We ran GGA-PBE on cubic perovskite GaBiO3 and found that its effective mass of electrons is 0.21 m_0.

When CuNbO3 (R-3c) (-3.6% uniaxial strain along [1-100]) is calculated with LDA (remark: doubtful: the gap is so narrow that the bands may be inverted), the effective mass of electrons is 0.46 m_0.

When Bi2Mg2Ca (P-3m1, #164) (+3% strain applied along the [0001] axis) is calculated with r²SCAN, the effective mass of electrons is 0.07 m_0.

We ran GGA-PBE on Al3P2As (Pmm2, #25) ([001], [100] shear strain component = +2.4%) and found that its effective mass of electrons is 0.31 m_0.

When GaAlSc2SiO8 (Cm, #8) ((010) biaxial strain, ε = -1%) is calculated with GGA-PBEsol, the effective mass of electrons is 0.88 m_0.

We ran PBEsol+U on Pb2TiMnO6 (Fm-3m) (remark: not the ground state; doubtful) and found that its effective mass of electrons is 0.48 m_0.

When AlScO3 (R3, #146) (R3 ordered phase, 71% dissimilar pairs) is calculated with GGA-PBEsol (remark: doubtful), the effective mass of electrons is 1.42 m_0.

We ran GGA-PBEsol on Mg4NSbCl2 (I-4m2, #119) and found that its effective mass of electrons is 0.17 m_0.

We ran LDA on CdPO3 (R3, #146) (remark: doubtful) and found that its effective mass of electrons is 1.71 m_0.

When Ta2O5 (Pmmn, #59) ((010) biaxial strain, ε = -1.5%) is calculated with GGA-PBEsol, the effective mass of electrons is 0.41 m_0.

When SnTi2Pb3O9 (Cm, #8) ((001) biaxial strain, ε = +0.75%) is calculated with GGA-PBE, the effective mass of electrons is 0.93 m_0.

We ran r²SCAN on ScGaP2O8 (P-4) (+2% biaxial strain in the (001) plane, other dimensions held) and found that its effective mass of electrons is 0.68 m_0.

We ran vdW-DF-cx on MoW3Te8 (P-6m2, #187) ((0001) biaxial strain, ε = +3%) and found that its effective mass of electrons is 0.73 m_0.

We ran GGA-PBE on GaAlSc4N6 (C2/m, #12) and found that its effective mass of electrons is 0.36 m_0.

We ran r2SCAN+D3(BJ)-ATM on rock-salt KF (-2% strain applied along the [001] axis) and found that its effective mass of electrons is 0.54 m_0.

When AlGaCu2O4 (P2/m, #10) is calculated with PBE+D2, the effective mass of electrons is 0.55 m_0.

When TiSiO4 (F-43m, #216) is calculated with GGA-PBEsol, the effective mass of electrons is 3.57 m_0.

When AlGa6P3As4 (R3m, #160) ((0001) biaxial strain, ε = -1%) is calculated with RPBE, the effective mass of electrons is 0.20 m_0.

When Ti2ZrPb3O9 (Cmm2, #35) is calculated with PBE+U, the effective mass of electrons is 0.35 m_0.

We ran GLLB-SC on Al3Ga2Sb5 (Cm, #8) (biaxially strained by -4.5% in the (001) plane, cell otherwise fixed) (remark: doubtful) and found that its effective mass of electrons is 0.30 m_0.

We ran revPBE on Zn2MgO3 (Cm, #8) (+2% strain applied along the [010] axis) and found that its effective mass of electrons is 0.23 m_0.

We ran r²SCAN on YLaAl2O6 (P-3m1) and found that its effective mass of electrons is 0.41 m_0.

When YSi2TaO8 (I-4m2, #119) is calculated with LDA, the effective mass of electrons is 1.85 m_0.

When HfZrO4 (I-4m2, #119) ((001) biaxial strain, ε = -1.5%) is calculated with GGA-PBEsol, the effective mass of electrons is 0.66 m_0.

When SnSi5Ge6 (Cm) (-2.4% uniaxial strain along [100]) is calculated with GFN1-xTB (tight binding) (remark: doubtful: the gap is so narrow that the bands may be inverted), the effective mass of electrons is 0.33 m_0.

When Hf2SrBaO6 (P4/mmm, #123) is calculated with GGA-PBEsol, the effective mass of electrons is 0.46 m_0.

When TaVMoO8 (Cm) (+1% uniaxial strain along [001]) is calculated with r2SCAN+rVV10, the effective mass of electrons is 1.27 m_0.

We ran rVV10 on In4GaAlP6 (Cm) and found that its effective mass of electrons is 0.09 m_0.

We ran PBE+D3(BJ) on AuH4BiO4 (P2/m, #10) and found that its effective mass of electrons is 0.94 m_0.

When TiZrPb2O6 (I4mm, #107) is calculated with GGA-PBEsol (remark: doubtful), the effective mass of electrons is 0.83 m_0.

When wurtzite BP (biaxially strained by +1% in the (0001) plane, cell otherwise fixed) is calculated with SCAN, the effective mass of electrons is 0.34 m_0. As measured, unstrained BP (zincblende, F-43m) has an electron mass of 0.67 m_e (300 K).

We ran GGA-PBE on MoWO6 (Pmm2, #25) (biaxially strained by +1.5% in the (010) plane, cell otherwise fixed) (remark: doubtful: the gap is so narrow that the bands may be inverted) and found that its effective mass of electrons is 0.23 m_0.